Calculated properties

Q: What does r2SCAN+rVV10 give for (2,4-dimethylpentadienyl)(ethylcyclopentadienyl)ruthenium adsorbed on amorphous SiO2 with 4.1 OH per nm² (coverage 0.69 per nm², intact) (remark: one small patch, and a learned potential made the glass; the surface is metastable, as it has a lower form)?
A: The shortest bond from adsorbate Ru to surface H is 2.39 Å, the maximum adsorption-induced Ru–C bond length change is 0.047 Å and the largest change in carbon-carbon bond length on adsorption is -0.010 Å.